Calculated properties

Crystal, Space group, System, Method, Remark, Result, lab value
AgNi7, P4/mmm, on the lattice of AgCu7, rVV10+SOC, -, mean density of states in a window of roughly ±0.2 eV centred on E_F 1.575 states/eV per atom; largest local magnetic moment (spin contribution) 0.640 μ_B; maximum absolute m_orb over all atomic sites 0.057 μ_B, -
CaZnAl, P4/nmm, -, hybrid DFT (HSE06), doubtful: it includes the strain energy of another functional's geometry, enthalpy of formation -0.23 eV per atom, -
monoclinic BeCd3Te4, "Cm, #8", -, DFT (r2SCAN), -, G_VRH 17.07 GPa; Hill-averaged Young's modulus 45.22 GPa; highest phonon frequency at q = 0 for the cell used in the calculation 398.8 cm⁻¹; ΔH_mix relative to CdTe (P63mc) and BeTe (P63mc) 52.72 meV atom⁻¹; ν_H 0.325; longitudinal sound velocity v_l (polycrystalline) 3.432 km s⁻¹, -
monoclinic CdC2N2Se2, "C2/c, #15", -, PET-OMat-S (machine-learned potential), -, enthalpy of formation 0.19 eV per atom, -
cubic ZnPd2Cu, "Fm-3m, #225", (110) plane strained biaxially by +0.8%, hybrid DFT (HSE06), -, mean density of states in a window of roughly ±0.2 eV centred on E_F 0.123 states/eV per atom; strain energy E_s 1.394 meV atom⁻¹; mean in-plane stress (negative in compression) 1.996 GPa, -
monoclinic BaGeAs2O8, "C2/m, #12", (001) plane strained biaxially by -1%, DFT (PBEsol), -, atomic volume 13.7 Å³/atom, -
cubic Rb3RhH6, "Fm-3m, #225", -, WC, -, CBM effective mass 0.53 mₑ, -
orthorhombic ordered Ta0.5Nb0.5N, "Cmc21, #36", -, PET-OMAD-S (machine-learned potential), without LO-TO splitting, highest-frequency Γ mode without LO–TO splitting 565 cm⁻¹, -
orthorhombic NbMo2C, "Cmcm, #63", -, DFT-LDA, -, mean density of states in a window of roughly ±0.2 eV centred on E_F 0.616 states/eV per atom, -
magnesium metagermanate ilmenite, -, uniaxially strained by -0.5% along [0001], DFT (r2SCAN), -, unit-cell edge length a 4.949 angstrom; c 13.66 angstrom; density 4.983 g cm⁻³; mean nearest-neighbor separation 1.896 angstrom; min. Mg–1NN distance 2.015 angstrom; longest Mg–X distance (X = first-shell neighbor) 2.163 angstrom, "MgGeO3 (ilmenite, R-3): a = 4.936, c = 13.76 Å (high-pressure form); unstrained MgGeO3 (ilmenite, R-3): density = 4.97 g/cm³"
trigonal HfZrTiN3, "P-3m1, #164", -, DFT (r2SCAN), -, enthalpy of formation -1.90 eV per atom, -
orthorhombic TaPt, "Pmma, #51", uniaxially strained by +1% along [001], DFT (PBEsol), -, atomic volume 16.0 Å³/atom, -
Sc6As2PSe3, C2/m, -, DFT (PBEsol), -, mean density of states in a window of roughly ±0.4 eV centred on E_F 0.394 states/eV per atom, -
Al3Ni2, Immm, +1% biaxial strain in the (100) plane, DFT (PBEsol), -, mean density of states in a window of roughly ±0.2 eV centred on E_F 0.434 states/eV per atom; strain energy E_s 2.006 meV atom⁻¹; mean in-plane stress (negative in compression) 2.317 GPa, -
hexagonal YN (yttrium nitride), "P63/mmc, #194", -, DFT-LDA, -, enthalpy of formation -2.02 eV per atom, "YN (fcc, Fm-3m): formation enthalpy = -71.5 kcal/mol, or -1.55 eV/atom (298 K)"
Cs5H3F2, C2/m, -, PET-MAD-S 1.6 (machine-learned potential), -, enthalpy of formation -1.29 eV per atom, -
NbPd4, I4/m, -1.5% biaxial strain in the (001) plane, DFT (r2SCAN), without LO-TO splitting, highest-frequency Γ mode without LO–TO splitting 202 cm⁻¹, -
monoclinic NaAsS2, "C2/c, #15", -, PET-MAD-S 1.6 (machine-learned potential), -, enthalpy of formation -0.73 eV per atom, -
anatase HfO2, I41/amd, -, BEEF-vdW, -, computed bandgap energy 4.50 eV, HfO2 (phase not stated): band gap = 6.0 eV
tetragonal ordered Mg3Ga0.5Al0.5, "P4/mmm, #123", -, PET-MAD-S 1.6 (machine-learned potential), -, atomic volume 20.3 Å³/atom, -
tetragonal RhAl7, "P4/mmm, #123", -, PET-OMat-S (machine-learned potential), -, enthalpy of formation -0.24 eV per atom, -
Y8Si5C, I-4, -, hybrid DFT (HSE06), -, mean density of states in a window of roughly ±0.4 eV centred on E_F 0.269 states/eV per atom, -
rhombohedral BaScB2O6, "R-3, #148", -, SevenNet-0 (machine-learned potential), -, bulk elastic modulus 69 GPa, -
hexagonal Fe6BGe2, "P-62m, #189", -, DFT (r2SCAN), -, atomic volume 11.4 Å³/atom, -
alpha-gallium nitride, -, shear strain of +4.5% between the [1-100] and [11-20] directions, PBEsol+D4, -, lowest zone-centre optic mode frequency (negative when imaginary) 133.3 cm⁻¹, -
hexagonal ZnN2, "P6/mmm, #191", -, hybrid DFT (HSE06), -, computed bandgap energy 0.00 eV, -
monoclinic ordered CdSiP0.5Sb0.5As, "C2, #5", -, hybrid DFT (HSE06), -, lowest zone-centre optic mode frequency (negative when imaginary) 51.13 cm⁻¹, -
triclinic ordered Si0.5Ge0.5S1.5Se0.5, "P1, #1", -, HSE06+D3(BJ), -, ΔH_mix relative to Si2S3Se (Cm) and Ge2S3Se (Cm) 4.907 meV atom⁻¹, -
Ru5Ga, Cmmm, -, optB88-vdW, -, mean density of states in a window of roughly ±0.2 eV centred on E_F 1.223 states/eV per atom, -
rhombohedral Ni5Pb, "R32, #155", fixed Pd5Pb cell, AM05, -, mean density of states in a window of roughly ±0.2 eV centred on E_F 1.871 states/eV per atom; spin polarisation in the vicinity of the Fermi level -61.50 %; largest local magnetic moment (spin contribution) 0.496 μ_B, -
tetragonal Ti2VSi2, "P4/mbm, #127", uniaxially strained by +0.5% along [110], BEEF-vdW, -, atomic volume 14.6 Å³/atom, -
monoclinic MgGeN2 (magnesium germanium nitride), "Cm, #8", -, DFT (PBEsol), -, bulk elastic modulus 152 GPa, -